Calculations on the R3m phase of InGaZnO<sub>4</sub> with silicon impurities occupying 6.25% of the gallium lattice sites (7.7×10²⁰ per cm³) (periodically doped crystal, Ga and Zn segregated by layer, neutral dopants, cell held at the pristine r2SCAN size and shape, no spin-orbit interaction) with LAK on r2SCAN geometries (remark: the same calculation in HSE06 missed its lab check) yield a Moss–Burstein shift from rigid-band filling of the pure host to the same electron concentration of 0.979 eV, a rigid-band electron optical effective mass of the undoped host at equal carrier density of 0.394 m0 and an unscreened intraband plasma energy ħω_p of the dopant-free host with the Fermi level rigidly shifted to the same electron density of 1.64 eV.
With r2SCAN+rVV10, we obtain for a C atom (in C5H13O2Si; bonded to 3 H and C) of the adsorbed product of the step Si-H* + Si(nPr)(OMe)3 → Si-Si(nPr)(OMe)2* + MeOH on H–Si(100)(2×1) with one Si–H bond per dimer atom (adsorbed at a surface density of 0.85 × 10¹⁴ per cm²) (remark: the product may have lower forms) a bonded C–H distance of 1.09 Å, a C-C bond distance of 1.52 Å and a height h above the top non-H atom of the adsorbate-free slab of 4.1 Å.
With TASK on r2SCAN+rVV10 geometries, we obtain for tetragonal (P4mm) PbTiO<sub>3</sub>(001) sandwiched between short-circuited Pt(001) electrodes (17-cation-layer film, TiO<sub>2</sub> termination, biaxial epitaxial strain of -1%, fcc-Pt strained to the film lattice, abrupt monodomain model) (remark: the same calculation in HSE06 missed its lab check) an n-type Schottky barrier with polarisation pointing away from the interface of 1.27 eV, an n-type SBH (polarization into the interface) of 1.17 eV, a hole injection barrier at the electrode from which the polarization points away of 1.30 eV and a φ<sub>Bp</sub> at the interface where P points from the film into the electrode of 1.40 eV.
Calculations on the electron-induced dipolar dissociation of gaseous NbH<sub>5</sub> into H⁻ and rearranged NbH<sub>4</sub>⁺ with PBE0-D3(BJ)//ωB97X-D3(BJ) (remark: not checked against measurements) yield a thermodynamic threshold energy at 0 K of 9.30 eV.
With harmonic transition-state theory on RPBE//rev-vdW-DF2, we obtain for the surface step SiH<sub>3</sub>SiH<sub>2</sub>SiH<sub>2</sub>(ads) → SiH<sub>3</sub>SiH<sub>2</sub>(ads) + SiH<sub>2</sub>(ads) on CsCl-structured RuSi(110) with mixed Ru/Si termination (remark: a bond is so stretched that an adsorbate may be little more than its pieces; the barrier may be too low, as DFT didn't follow the whole path) a 300 °C reverse rate constant per site at unit coverages, log10(k/s⁻¹) of 6.3.
With r2SCAN + Boltzmann transport, we obtain for bcc Mo(100) after random deposition of 8.2 N atoms/nm² and subsequent annealing (averaged over 2 independent structures, in-plane cell area 159 Å²) (remark: this method missed its lab check; the bare face reconstructs in this cell) a complement of the specularity parameter, 1 - p (0 for specular scattering) of 0.656 and a thickness-normalised excess resistivity Δρ·d for one surface of a thick film of 8.39 μΩ cm nm.
Calculations on a Zn atom (neighbours O at 1.99, 2.02, 2.07, 2.10 and 2.21 Å; nearest metal Ga at 2.88 Å; 4.77 Å from the defect) at an O vacancy (charge +1; the missing O was bonded to 1 In, 1 Ga and 1 Zn; nearest metals Ga at 1.9 Å, Zn at 2.0 Å, In at 2.9 Å, Ga at 3.1 Å and Ga at 3.2 Å) in amorphous 1:2:1 indium-gallium-zinc oxide with HSE06 on r2SCAN geometries (remark: not checked against measurements; a learned potential made the glass; the isotropic part lacks core polarization; this form is never the stable one in HSE06) yield an isotropic ⁶⁷Zn hyperfine coupling constant of 5.7 MHz, a principal ⁶⁷Zn HFCC (smallest in magnitude) of 5.1 MHz, an intermediate-magnitude ⁶⁷Zn A-tensor principal component of 5.2 MHz and a ⁶⁷Zn HFC tensor principal value of greatest magnitude of 6.7 MHz.
Calculations on layered hexagonal (held flat) Al0.75Sc0.25N with Mg on 18.8% of the cation sites and compensating vacancies on 6.25% of the N sites (stress-free, one quasi-random Al27Sc12Mg9N45 cell) with r2SCAN+rVV10 (remark: the same calculation in HSE06 missed its lab check) yield a calculated band-gap energy (counting any defect levels) of 1.06 eV.
Calculations on the Al<sub>Zr</sub> defect in zircon-type ZrSiO<sub>4</sub> with r2SCAN with HSE06 band edges + a polaron self-interaction correction (remark: a charge may not be stable; this method missed its lab check on levels) yield a 0–0 transition energy for electron capture starting from charge state 0 of 5.20 eV, a relaxation energy E<sub>rel</sub> (electron capture, initial charge 0) of 1.19 eV, a mean phonon energy E<sub>ph</sub> for capture of an electron by the 0 charge state of 74 meV, a S (Huang–Rhys, lower bound) for e⁻ capture at q = 0 of 15.9, a classical electron capture barrier ΔE<sub>b</sub> (initial charge 0) of 3.40 eV and a 300 K emission peak width (FWHM) for capture of a CBM electron by the 0 charge state of 0.74 eV.
With HSE06 hybrid DFT, we obtain for Al on Si's site next to a vacancy of N in Si2N2O (Cmc21) (charge -1, spin 1/2, about C1 symmetry, nucleus: Al with 1 O at 1.73 Å and 2 N at 1.85 to 1.86 Å, part of the defect, 2.69 Å from the atom with the most spin) a ²⁷Al nuclear quadrupole coupling constant (NQCC) of 7.18 MHz, a η of 0.55, a Voronoi spin population of the atom of 0.098 electrons, a s contribution to the site's PAW-sphere spin magnetisation of -0.004 electrons, a site-projected net spin of p character (PAW sphere) of 0.008 electrons and a d contribution to the site's PAW-sphere spin magnetisation of 0.019 electrons.
Calculations on the H<sub>i</sub> defect in zinc-blende BP (F-43m, cubic) (charge state -1, free-carrier scattering neglected, defect concentration 1 × 10²⁰ cm⁻³) with r2SCAN + T-matrix and Boltzmann transport (remark: this method missed its lab check on dopants that give free carriers) yield an average rate of phonon scattering by defects at 1.5 THz from bond-stiffness changes alone of 0.0095 ns⁻¹, an average rate of phonon scattering by defects at 2 THz from bond-stiffness changes alone of 0.032 ns⁻¹, an average rate of phonon scattering by defects at 3 THz from bond-stiffness changes alone of 0.20 ns⁻¹, an average rate of phonon scattering by defects at 4 THz from bond-stiffness changes alone of 1.1 ns⁻¹, an average rate of phonon scattering by defects at 6 THz from bond-stiffness changes alone of 100 ns⁻¹ and an average rate of phonon scattering by defects at 8 THz from bond-stiffness changes alone of 96 ns⁻¹.
With PBE0-D3(BJ)//ωB97X-D3(BJ), we obtain for the gas-phase dissociative ionization e⁻ + Sn(NMe2) → Sn⁺ + NMe2 + 2 e⁻ (remark: not checked against measurements) a thermodynamic threshold energy at 0 K of 9.60 eV.
Calculations on an O atom (bonded to 1 In and 2 Ga; 3.12 Å from the defect) at an O vacancy holding one H (charge +1; as H on metal; the missing O was bonded to 2 In and 2 Zn; nearest metals In at 2.0 Å, Zn at 2.2 Å, In at 2.2 Å, Zn at 2.3 Å and Ga at 3.4 Å) in a-InGaZnO<sub>4</sub> at a low density of 5.24 g/cm³ with HSE06 on r2SCAN geometries (remark: such values missed their lab check; a learned potential made the glass) yield an electric quadrupole coupling constant C_Q of the O-17 nucleus of 5.24 MHz.
Calculations on a gain peak (mostly the rock of CH3 bonded to N) in the infrared difference spectrum (after less before, reacting groups only, field normal to the surface, 20 cm-1 line width) of the step O-H* + O-Hf(NEtMe)3* → (O)2Hf(NEtMe)2* + HNEtMe (earlier: Hf(NEtMe)4 binds at O-H and loses NEtMe as HNEtMe) on a-SiO<sub>2</sub> (4.1 OH/nm²) (cell covering 1.5 square nanometres) with r2SCAN+rVV10 (remark: not checked against measurements; one small patch, and a learned potential made the glass; the product may have lower forms) yield an IR intensity gained per cell (single-line equivalent at equal height) of 22 km/mol.
Calculations on a full inhibitor layer of aniline (bound by aniline → C6H6N* + ½ H2) on bare NiAl(110) surface (surface cell area 0.92 nm², 4.3 molecules nm⁻²) with r2SCAN+rVV10 yield a work function of 3.83 eV.
With transition-state theory on rev-vdW-DF2//r2SCAN+rVV10, we obtain for the reaction [C2H2N3]* + HfCl4 → Cl* + [C2H2N3]HfCl3 at a full inhibitor layer of 1,2,4-triazole (bound by triazole + NH2* → C2H2N3* + NH3; 3.4 per nm²), less one molecule per cell, on amorphous Si<sub>3</sub>N<sub>4</sub> surface with 4.3 NH<sub>2</sub> nm⁻² and 4.3 NH nm⁻² (in-plane cell area 1.16 nm², pressure of the gas 10 Pa) (remark: not checked against measurements; its edge-sharing tetrahedra may be unusually reactive; one patch of a glass that a learned potential made; the slab has a lower form; with estimated vibrations) an Arrhenius desorption energy E<sub>des</sub> of the gaseous product, T = 250 °C of 0.68 eV and a log10 of the desorption rate constant of the gaseous product in s⁻¹ at 250 °C of 11.5.
Calculations on adsorbed Co(CH<sub>2</sub>CHCH<sub>2</sub>)(CO) on Co/Si-terminated CoSi<sub>2</sub>(110) with RPBE//rev-vdW-DF2 (remark: the same calculation in rev-vdW-DF2 missed its lab check) yield a formation energy taking Co(s), CH<sub>4</sub>(g), H<sub>2</sub>O(g) and H<sub>2</sub>(g) as the reference states of 4.78 eV.
Calculations on the gas-phase dissociative electron attachment e⁻ + NiBr(NH2) → Ni(NH2)⁻ + Br with PBE0-D3(BJ)//ωB97X-D3(BJ) (remark: not checked against measurements; a ground state's spin is unsure) yield a thermodynamic threshold energy at 0 K of 2.95 eV.
With transition-state theory on HSE06-D3(BJ)//r2SCAN+rVV10, we obtain for WCl5 adsorbed on a full inhibitor layer of (dimethylamino)trimethylsilane (bound by SiMe3(NMe2) + H* → SiC3H9* + C2H7N; 2.7 per nm²) on amorphous Al<sub>2</sub>O<sub>3</sub> surface with an OH density of 7.2 nm⁻² (in-plane cell area 1.11 nm², pressure of the gas 10 Pa) (remark: not checked against measurements; one patch of a glass that a learned potential made; the slab has a lower form; with estimated vibrations) a log10 of the fractional coverage of physisorbed or chemisorbed intact molecules in equilibrium with the gas at 400 °C, not counting reactions of -7.2.
Calculations on a Si atom (bonded to 3 O at 1.63 to 1.65 Å and 1 Si at 2.41 Å; 1.5 Å from the defect's centre; 1.3 Å into the amorphous SiO2 from the interface) at an O vacancy (charge 0; 2.7 Å into the amorphous SiO2 from the interface) in a stack of SiO<sub>2</sub>/strained-Si<sub>0.75</sub>Ge<sub>0.25</sub>(001) (in-plane lattice constant of Si) with PBEsol ΔSCF on HSE06 geometries (remark: atoms' shifts narrowly missed their lab check; one small model of the interface; the alloy is an ordered stand-in; the frozen core made Si's shifts 12% too large in test molecules; includes this model's interface dipole) yield a Si 2p BE shift (reference: mean line position inside defect-free Si<sub>0.75</sub>Ge<sub>0.25</sub>) of 2.87 eV, a Si 2p binding energy shift due to initial-state effects, relative to the line averaged over the Si<sub>0.75</sub>Ge<sub>0.25</sub> interior before the defect is introduced of 1.41 eV and a contribution of final-state effects to the silicon 2p XPS peak shift from the mean position inside the Si<sub>0.75</sub>Ge<sub>0.25</sub> without the defect of 1.46 eV.
With HSE06 ΔSCF on r2SCAN+rVV10 geometries, we obtain for an F atom (bonded to Hf of the surface; accepting an H bond from O) of reacted HF (split into F (on Hf) and H (on O)) on clean monoclinic HfO<sub>2</sub>(-111) surface (adsorbed at a surface density of 0.76 × 10¹⁴ per cm²) (remark: not checked against measurements; other products may be lower) a F 1s core-level shift (CLS) from the line of F bound to H in gas-phase HF of -5.22 eV.
Calculations on a free-standing (100) film of 6 cation layers cut from rutile (P42/mnm) SnO2 (2×1 cell, with 2 NH3 taken up on each face per 30 Å² cell) with r2SCAN+rVV10 (remark: not checked against measurements) yield an interlayer spacing between cation layers 1 and 2 (numbered from the surface, averaged over both faces) of 2.398 Å, an interlayer spacing between cation layers 2 and 3 (numbered from the surface, averaged over both faces) of 2.376 Å and an interlayer spacing between cation layers 3 and 4 (numbered from the surface, averaged over both faces) of 2.377 Å.
With LAK on r2SCAN geometries, we obtain for an O atom (bonded to 2 In and 2 Ga; 3.95 Å from the defect) at an O vacancy (charge +2; the missing O was bonded to 1 In and 2 Ga; nearest metals In at 2.1 Å, Ga at 2.2 Å, Ga at 2.3 Å, Ga at 2.7 Å and Ga at 3.2 Å) in a-In-Ga-O (cation ratio In:Ga = 1:1) (remark: such values missed their lab check; a learned potential made the glass; includes a lasting rearrangement of the glass) an electric quadrupole coupling constant C_Q of the O-17 nucleus of -3.41 MHz.
With scalar-relativistic LDA, we obtain for an isolated pair of neutral Ca and Rb atoms (lowest electronic state found, head-on collision, by centre-of-mass energy) (remark: not checked against measurements) a classical turning point at 1 eV of 2.723 Å, a classical turning point at 3 eV of 2.202 Å, a classical turning point at 10 eV of 1.771 Å, a classical turning point at 30 eV of 1.433 Å, a classical turning point at 100 eV of 1.086 Å and a classical turning point at 300 eV of 0.811 Å.
Calculations on the gas-phase electron-impact dissociative ionization e + Bi(SiH<sub>3</sub>)<sub>3</sub> → Bi(SiH<sub>3</sub>)<sub>2</sub>⁺ + SiH<sub>3</sub> + 2e with r2SCAN-D4//ωB97X-D3(BJ) (remark: not checked against measurements) yield a thermodynamic threshold energy at 0 K of 9.73 eV.
Calculations on the gas-phase dissociative ionization e⁻ + SbH2(NMe2) → SbH2 + NMe2⁺ + 2 e⁻ with PBE0-D3(BJ)//ωB97X-D3(BJ) (remark: not checked against measurements; a ground state's spin is unsure; the ion is taken intact, though it has a lower isomer) yield a thermodynamic threshold energy at 0 K of 10.62 eV.
Calculations on the (31-40) 180° domain wall in wurtzite BeO (array of kinks spaced 3.5 cells apart on an IDB*, wall moves as the kinks move, +2% equibiaxial strain in the (0001) plane) with LDA on r2SCAN+rVV10 geometries (remark: not checked against measurements) yield a domain wall formation energy per unit area of 249.8 mJ/m² and a ΔE‡ for a one-step displacement of the whole domain wall, per wall area of 130.5 mJ/m².
With ωB97M-V/SMD//B3LYP-D4 with no outer waters, we obtain for the complexation of aqueous [Sn(OH)<sub>4</sub>(H<sub>2</sub>O)<sub>2</sub>] by H<sub>3</sub>PO<sub>4</sub> to form [Sn(H<sub>2</sub>PO<sub>4</sub>)(OH)<sub>3</sub>(H<sub>2</sub>O)<sub>2</sub>] with loss of H<sub>2</sub>O (ligand, in any protonation state: phosphate) (remark: not checked against measurements, and ωB97M-V/SMD's mean absolute error on binding constants is 8.1 log units) a common logarithm of the reaction equilibrium constant at 25 °C of 7.0 and a standard free energy of reaction (ΔG°_r, 25 °C) of -40.2 kJ mol⁻¹.
With DFT-LDA, we obtain for an antiparallel bilayer of PtSe2 sliding from AbC AcB to AbC BaC stacking (under a vertical pressure of 4 GPa, sites lettered from the bottom, anions in capitals) (remark: not checked against measurements) a monolayer 2D elastic constant C11 of 75.3 N/m and a monolayer 2D elastic constant C12 of 20.8 N/m.
With r2SCAN+rVV10, we obtain for a 6-atom Ta cluster on bare GaN(10-10) (lowest heaped or upright form) a shortest intracluster Ta–Ta distance of 2.47 Å, a minimum distance to surface N atoms of 1.95 Å, a net atomic charge summed over the cluster, Bader method of 2.61 e, a sum of the Hirshfeld spin moments of the cluster atoms of 1.7 Bohr magnetons and an adhesion energy relative to the free cluster frozen in its supported geometry (positive = bound) of 15.03 eV.
With PBE0-D3(BJ)//ωB97X-D3(BJ), we obtain for the gas-phase silylation TiCpCl3 + SiH4 → Ti(SiH3)CpCl2 + HCl (remark: not checked against measurements) a ΔH<sub>r</sub>(T = 298 K) of 128.8 kJ mol⁻¹.
With scalar-relativistic ωB97M-V, we obtain for an isolated pair of neutral Ne and Ca atoms (lowest electronic state found, relative to the separate atoms) (remark: not checked against measurements) a two-body interaction energy at 0.9 Å separation of 71.36 eV, a two-body interaction energy at 1 Å separation of 49.39 eV, a two-body interaction energy at 1.1 Å separation of 34.42 eV, a two-body interaction energy at 1.2 Å separation of 23.62 eV, a two-body interaction energy at 1.3 Å separation of 15.89 eV and a two-body interaction energy at 1.4 Å separation of 10.55 eV.